crystal	symmetry	theory	result
monoclinic NbAlBa₄O₈	P2₁/c, #14	r²SCAN	5p-projected electron count per Ba site in the occupied bands 5.9; occupied Ba 5p band center relative to the valence band maximum -10.60 eV; 3p-projected electron count per Al site in the occupied bands 0.8; occupied Al 3p band center relative to the valence band maximum -2.25 eV; 4d-projected electron count per Nb site in the occupied bands 2.6; occupied Nb 4d band center relative to the valence band maximum -3.30 eV
monoclinic AgV₂P₃O₁₁	C2/c, #15	r2SCAN+U	elastic constant C44 82.8 GPa; elastic constant C55 54.5 GPa; elastic constant C66 36.9 GPa; elastic constant C15 -3.3 GPa; elastic constant C25 -11.1 GPa; elastic constant C35 -16.9 GPa
triclinic C₇H₂₄NNaO₅S₂	P1̄, #2	r2SCAN+rVV10 shifted to the HSE06 gap	direct absorption onset at α = 1 μm⁻¹ 4.13 eV; computed excess of the optical onset over the energy gap 0.32 eV; direct absorption onset at α = 10 μm⁻¹ 4.63 eV; α at 589 nm (direct transitions only) 0.00 per μm; ideal solar cell efficiency η (thickness L = 0.5 μm, direct absorption) 0.0 %
triclinic WYO₄Br	P1̄, #2	r²SCAN	distance between the nearest tungsten and oxygen atoms 1.76 Å; distance between the nearest yttrium and oxygen atoms 2.24 Å; distance between the nearest yttrium and bromine atoms 2.90 Å